Calculated properties

formula, system, theory, length of the shortest adsorbate-to-surface Cl-Cu bond [Å]
TaCl5 adsorbed on the bare (100) facet of Cu, "coverage 0.99 × 10¹⁴ cm⁻², molecular state", vdW-DF2, 2.63